Computed values

formula & space group & case & functional & result \\
\hline
Sr2LaScO5 & C2/m & - & DFT (r2SCAN) & density 5.19 g/cm³; decomposition energy (negative if stable) 64 meV/atom; energy of cohesion 6.25 eV/atom \\
orthorhombic P$_2$RuZr & #62 & spin polarization neglected & r2SCAN+rVV10 & density 6.14 g/cm³; energy of cohesion 5.81 eV/atom; DOS(E$_F$) 0.157 per eV per atom \\
monoclinic Ag$_2$As$_2$Cs$_2$Hg & #12 & - & r2SCAN+rVV10 & density 5.11 g/cm³; decomposition energy (negative if stable) 51 meV/atom; energy of cohesion 2.44 eV/atom \\
monoclinic SbSc$_2$Te$_3$ & #11 & - & r2SCAN+rVV10 & density 5.52 g/cm³; decomposition energy (negative if stable) 39 meV/atom; energy of cohesion 4.28 eV/atom; DOS(E$_F$) 0.20 per eV per atom \\